DFT results

| compound | symmetry | functional | V/N [A^3/atom] |
|---|---|---|---|
| AuGaSiO5 | P1 | DFT-r2SCAN | 13.5 |